mBEEF run on AgF₆PdRb₂ in I4/mmm, barium on the rubidium site, 1 out of 6 finished: N(E) within ~0.4 eV of E_F = 0.317 states/eV per atom
HSE06 run on Al₃GaN₆Sc₂ in P3m1, neutral missing nitrogen atom (site 3 of 6), periodic cell with 48 atoms finished: calculated maximum bandgap in the neighbourhood of the Fermi energy = 1.434 eV, calculated occupied-unoccupied gap = 0.000 eV
PBEsol run on EuHgPb(101̄0) slab in P6₃mc, t_film = 8.6 Å finished: mean NN distance = 3.087 angstrom, geometric slab thickness excluding atomic radii = 7.502 angstrom, smallest interatomic separation = 2.958 angstrom
r2SCAN run on CaCu₃ in R3̄m, hafnium on the calcium site, 1 out of 8 finished: a = 4.122 angstrom, length of lattice vector c = 14.19 angstrom, average distance from the dopant site to its 14 nearest neighbors = 3.031 angstrom, change in average atomic volume = -3.784 %
HSE06 run on GaIn₅Mg₄, (001) surface slab, ~14 Å thick, indexed on the ordered crystal's axes, outermost In replaced by Hg finished: calculated band gap = 0.00 eV
r2SCAN+SOC run on CdIn7P4As3Sb in P1, far pair (remark: doubtful: it includes the strain energy of another functional's geometry) finished: energy of the pair relative to the two isolated defects = 0.343 eV
PBEsol run on GaIn₄Ti₅ in P4/mmm finished: E_f = -0.28 eV per atom
PBEsol run on Ni₂Si₂Y₃(010) slab in Immm, t_film = 10.1 Å finished: surface energy σ = 1.63 J/m2
HSEsol+SOC run on NiPt₂Ta(100) slab in Pmmn, t_film = 11.0 Å finished: vacuum work function = 5.08 eV
r2SCAN run on Al₅As₄InP₂ in P1, neutral antisite aluminum on the arsenic sublattice (site 1 of 4), 24-atom supercell, elemental reference states finished: energy of formation = 4.01 eV
rMS-RPBEl run on GePdTi(112̄0) slab in P6̄m2, t_film = 6.4 Å finished: vacuum work function = 4.15 eV
mBJ run on K₂MgSnTe₄ in I4̄2m, neutral missing potassium atom, periodic cell with 32 atoms (remark: doubtful: the moment doesn't fit the electron count, so bands are partly filled on this k-mesh) finished: total magnetic moment per cell = 0.673 Bohr magnetons, largest on-site spin moment = 0.029 Bohr magnetons